First-principles data

decomposition of surface-bound CH3C(O)CHC(CH2)O to surface-bound CH2C(O)CHC(CH2)O and hydrogen adatom on Ni(111) | rev-vdW-DF2 | dTS(C-H), breaking bond 1.47 Å | TS imaginary mode frequency with a frozen slab (absolute value) 828 1/cm | net Bader charge of the adsorbate at the transition state -1.01 e | zero-point energy correction to the forward activation energy -0.15 eV
decomposition of surface-bound CH3NC(CH3)O to surface-bound CH3NC(CH2)O and hydrogen adatom on Ru(10-11) | rev-vdW-DF2 | dTS(C-H), breaking bond 1.52 Å | TS imaginary mode frequency with a frozen slab (absolute value) 879 1/cm | net Bader charge of the adsorbate at the transition state -0.80 e | zero-point energy correction to the forward activation energy -0.15 eV